{"formula": "alpha-quartz SiO2", "sg": "P3221", "case": "Hf on Si's site next to interstitial Cu, charge +2, spin 1/2, about C1 symmetry, nucleus: O with 2 Si at 1.62 to 1.65 Å, 2.61 Å from the atom with the most spin", "xc": "PBEsol on HSE06 geometries", "isotropic ¹⁷O hyperfine constant A_iso [MHz]": -10.9, "electron–nuclear dipolar coupling constant T for ¹⁷O (A∥ = A_iso + 2T) [MHz]": -3.86, "electric quadrupole interaction constant eQV_zz/h of O-17 [MHz]": -4.59, "site spin magnetisation (Voronoi-cell integration) [electrons]": 0.021}
{"formula": "α-Al₂O₃", "sg": "R-3c", "case": "Tc_Al center, charge +1, spin 3/2, about C3 symmetry, nucleus: O with 3 Al at 1.86 to 2.01 Å and 1 Tc at 1.96 Å, 1.96 Å from the atom with the most spin, mean of 3 alike", "xc": "DD-PBE0 on HSE06 geometries", "isotropic ¹⁷O hyperfine constant A_iso [MHz]": -1.92, "electron–nuclear dipolar coupling constant T for ¹⁷O (A∥ = A_iso + 2T) [MHz]": 3.17, "site spin magnetisation (Voronoi-cell integration) [electrons]": 0.108}
{"formula": "tetragonal SrTiO3", "sg": "I4/mcm", "case": "Pt on Ti's site, charge +1, spin 1/2, about C1 symmetry, nucleus: O with 1 Pt at 1.94 Å, 1 Ti at 2.04 Å and 3 Sr at 2.66 to 2.78 Å, 1.94 Å from the atom with the most spin", "xc": "r²SCAN on HSE06 geometries", "remark": "some of the distortion may be the host's own; in a test radical the isotropic part was over 25% off the all-electron value", "isotropic ¹⁷O hyperfine constant A_iso [MHz]": -13.1, "electron–nuclear dipolar coupling constant T for ¹⁷O (A∥ = A_iso + 2T) [MHz]": -18.7}
{"formula": "monoclinic ZrO2", "sg": "P21/c", "case": "C on O's site next to Si on Zr's site, charge -1, spin 1/2, on the O site with 4 Zr at a mean 2.21 Å, about C1 symmetry, nucleus: O with 3 Zr at 2.03 to 2.13 Å, 2.71 Å from the atom with the most spin", "xc": "HSE06 hybrid DFT", "remark": "this charge is never the stable one", "isotropic ¹⁷O hyperfine constant A_iso [MHz]": -7.04, "electron–nuclear dipolar coupling constant T for ¹⁷O (A∥ = A_iso + 2T) [MHz]": -2.31, "electric quadrupole interaction constant eQV_zz/h of O-17 [MHz]": -1.11, "asymmetry of the EFG tensor": 0.61, "site spin magnetisation (Voronoi-cell integration) [electrons]": 0.015, "local s-channel spin population (PAW-sphere projection) [electrons]": 0.001}
{"formula": "monoclinic HfO₂", "sg": "P2₁/c", "case": "(Y_Hf + Nb_Hf) complex, charge +1, spin 1/2, about C1 symmetry, nucleus: O with 2 Hf at 2.14 to 2.16 Å and 1 Y at 2.37 Å, with the most spin", "xc": "HSE06 hybrid DFT", "isotropic ¹⁷O hyperfine constant A_iso [MHz]": -44.1, "electron–nuclear dipolar coupling constant T for ¹⁷O (A∥ = A_iso + 2T) [MHz]": -119, "electric quadrupole interaction constant eQV_zz/h of O-17 [MHz]": -14.3, "asymmetry of the EFG tensor": 0.29, "site spin magnetisation (Voronoi-cell integration) [electrons]": 0.802, "local s-channel spin population (PAW-sphere projection) [electrons]": 0.011}
{"formula": "β-Ga2O3", "sg": "C2/m", "case": "Se on O's site, charge +3, spin 1/2, on the O site with 3 Ga at a mean 1.91 Å, about C1 symmetry, nucleus: O with 3 Ga at 1.81 to 1.94 Å, 2.98 Å from the atom with the most spin", "xc": "HSE06 hybrid DFT", "remark": "this charge is never the stable one", "isotropic ¹⁷O hyperfine constant A_iso [MHz]": -9.36, "electron–nuclear dipolar coupling constant T for ¹⁷O (A∥ = A_iso + 2T) [MHz]": -5.79, "electric quadrupole interaction constant eQV_zz/h of O-17 [MHz]": 6.47, "asymmetry of the EFG tensor": 0.30, "site spin magnetisation (Voronoi-cell integration) [electrons]": 0.035, "local s-channel spin population (PAW-sphere projection) [electrons]": 0.001}
{"formula": "ordered Hf₀.₅Zr₀.₅O₂", "sg": "Pc", "case": "(N_O + Al_Zr) complex, polar orthorhombic phase, Hf and Zr in alternate (001) planes, charge -1, spin 1/2, on the O site with 1 Hf and 2 Zr at a mean 2.11 Å, about C1 symmetry, nucleus: O with 2 Hf at 2.05 to 2.12 Å and 1 Zr at 2.16 Å, 2.88 Å from the atom with the most spin", "xc": "HSE06 hybrid DFT", "isotropic ¹⁷O hyperfine constant A_iso [MHz]": -7.59, "electron–nuclear dipolar coupling constant T for ¹⁷O (A∥ = A_iso + 2T) [MHz]": -3.29, "electric quadrupole interaction constant eQV_zz/h of O-17 [MHz]": 1.86, "asymmetry of the EFG tensor": 0.75, "site spin magnetisation (Voronoi-cell integration) [electrons]": 0.018, "local s-channel spin population (PAW-sphere projection) [electrons]": 0.001}
{"formula": "OZn", "case": "Mn_Zn center, charge 0, spin 5/2, about C3v symmetry, nucleus: O with 3 Zn at 1.96 to 1.97 Å and 1 Mn at 2.04 Å, 2.04 Å from the atom with the most spin", "xc": "DD-PBE0 on HSE06 geometries", "isotropic ¹⁷O hyperfine constant A_iso [MHz]": -6.65, "electron–nuclear dipolar coupling constant T for ¹⁷O (A∥ = A_iso + 2T) [MHz]": -0.62, "electric quadrupole interaction constant eQV_zz/h of O-17 [MHz]": 1.45, "site spin magnetisation (Voronoi-cell integration) [electrons]": 0.076}
{"formula": "ZrSiO4", "sg": "I41/amd", "case": "F on O's site next to a vacancy of O, charge -2, spin 1/2, about Cs symmetry, nucleus: O with 1 Si at 1.63 Å and 2 Zr at 2.06 to 2.34 Å, 2.34 Å from the atom with the most spin, mean of 2 alike", "xc": "DD-PBE0 on HSE06 geometries", "isotropic ¹⁷O hyperfine constant A_iso [MHz]": -0.63, "electron–nuclear dipolar coupling constant T for ¹⁷O (A∥ = A_iso + 2T) [MHz]": -2.22, "electric quadrupole interaction constant eQV_zz/h of O-17 [MHz]": -3.47, "site spin magnetisation (Voronoi-cell integration) [electrons]": 0.020}
{"formula": "rutile SnO2", "sg": "P42/mnm", "case": "Ta on Sn's site next to Zn on Sn's site, charge +1, spin 1, about C1 symmetry, nucleus: O with 2 Sn at 2.15 to 2.16 Å and 1 Zn at 2.31 Å, with the most spin", "xc": "r²SCAN on HSE06 geometries", "remark": "in a test radical the isotropic part was over 25% off the all-electron value", "isotropic ¹⁷O hyperfine constant A_iso [MHz]": -49.3, "electron–nuclear dipolar coupling constant T for ¹⁷O (A∥ = A_iso + 2T) [MHz]": -61.7}
{"formula": "sinoite (N₂OSi₂)", "case": "(B_Si + B_Si) complex, charge -1, spin 1/2, about C1 symmetry, nucleus: O with 1 B at 1.46 Å and 1 Si at 1.61 Å, 2.47 Å from the atom with the most spin", "xc": "PBEsol on HSE06 geometries", "isotropic ¹⁷O hyperfine constant A_iso [MHz]": -16.7, "electron–nuclear dipolar coupling constant T for ¹⁷O (A∥ = A_iso + 2T) [MHz]": -7.50, "electric quadrupole interaction constant eQV_zz/h of O-17 [MHz]": -6.03, "site spin magnetisation (Voronoi-cell integration) [electrons]": 0.046}